DFT results

When a polar-face SiO$_2$/4H-SiC structure with one Si atom near the interface replaced by V (1.3 Å deep in 4H-SiC from interface 2, SiO$_2$ on the (000$\bar{1}$) C face, 4-fold C-coordinated site) is calculated with HSE06 (remark: one site in one model), the (+1/0) charge transition level above the VBM of 4H-SiC is 0.93 eV, the energy of the 4H-SiC CBM above the +1/0 transition level is 2.20 eV, the E$_t$ − E$_v$ (+1/0), a-SiO$_2$ is 3.30 eV, the depth of the (+1/0) defect level below the conduction band edge of amorphous SiO$_2$ is 4.17 eV, the (0/-1) charge transition level above the VBM of 4H-SiC is 2.17 eV and the energy of the 4H-SiC CBM above the 0/-1 transition level is 0.96 eV.